First-principles data

pristine Ru(0001), reaction HfCl4 → HfCl3* + Cl* at a full inhibitor layer of (dimethylamino)dimethyl(3,3,3-trifluoropropyl)silane (bound by SiMe2(C2H4CF3)(NMe2) → SiC7H15NF3* + ½ H2; 1.9 per nm²), less one molecule per cell,, 1.57 nm² cell by optB88-vdW//r2SCAN+rVV10 (remark: not checked against measurements; the inhibitors move aside, over an unknown barrier) -> reaction energy to the adsorbed products, relative to the separated reactants -2.66 eV
aminated monoclinic HfO2(001), with 3.8 bridging NH2 and 3.8 bridging OH per nm², reaction O-H* + HfCl4 → O-HfCl3* + HCl, 1.06 nm² cell by optB88-vdW//r2SCAN+rVV10 (remark: not checked against measurements; the slab has a lower form) -> reaction energy to the adsorbed products, relative to the separated reactants -2.07 eV, reaction energy to the fully separated products, referenced to the separated reactants -1.52 eV, reaction energy for desorption of the gaseous product 0.56 eV
bare TiN(100), reaction C5H9O2* + H2 → tBuCOOH + H* at a full inhibitor layer of pivalic acid (bound by tBuCOOH → C5H9O2* + ½ H2; 3.9 per nm²), 1.78 nm² cell by rev-vdW-DF2//r2SCAN+rVV10 (remark: r2SCAN+rVV10 missed its lab check on layers' densities and losses; the reference surface relaxed to a lower form) -> reaction energy to the adsorbed products, relative to the separated reactants 1.66 eV, reaction energy to the fully separated products, referenced to the separated reactants 1.97 eV, reaction energy for desorption of the gaseous product 0.31 eV
pristine Cu(111), reaction Ru(EtCp)2 → C14H17Ru* + H* (by C-H scission; Ru(EtCp)2 = bis(ethylcyclopentadienyl)ruthenium) at a full inhibitor layer of butyltrihydroxysilane (bound by Si(nBu)(OH)3 → SiC4H11O3* + ½ H2; 5.4 per nm²), less one molecule per cell,, 1.48 nm² cell by optB88-vdW//r2SCAN+rVV10 (remark: not checked against measurements; the inhibitors move aside, over an unknown barrier; the reference layer relaxed to a lower form) -> reaction energy to the adsorbed products, relative to the separated reactants 2.13 eV
amorphous SiO2 film surface with an areal OH density of 4.1/nm², reaction O-H* + MoCl5 → O-MoCl4* + HCl at a full inhibitor layer of (dimethylamino)dimethyl(3,3,3-trifluoropropyl)silane (bound by SiMe2(C2H4CF3)(NMe2) + H* → SiC5H10F3* + C2H7N; 2.1 per nm²), 1.45 nm² cell by optB88-vdW//r2SCAN+rVV10 (remark: not checked against measurements; one patch of a glass that a learned potential made; the slab has a lower form) -> reaction energy to the adsorbed products, relative to the separated reactants 0.37 eV, reaction energy to the fully separated products, referenced to the separated reactants 0.17 eV
amorphous Al2O3 with 7.2 OH per nm², carrying the product of O-H* + RuCp2 → O-Ru(C5H5)* + CpH, reaction Ru(C5H5)* + H2 → RuH* + CpH, 1.11 nm² cell by r2SCAN+rVV10 (remark: not checked against measurements; one patch of a glass that a learned potential made; the slab has a lower form) -> reaction energy to the adsorbed products, relative to the separated reactants 0.24 eV, reaction energy to the fully separated products, referenced to the separated reactants 3.79 eV, overall reaction energy, separated reactants to separated products (annealed surface) 3.17 eV, reaction energy for desorption of the gaseous product 3.56 eV
bare Mo(110), reaction Mo(CO)6 → Mo(CO)5* + CO* at a full inhibitor layer of acetic acid (bound by AcOH → C2H3O* + O* + ½ H2; 3.9 per nm²), 1.54 nm² cell by r2SCAN+rVV10 (remark: not checked against measurements; other bonds change too) -> reaction energy to the adsorbed products, relative to the separated reactants -1.27 eV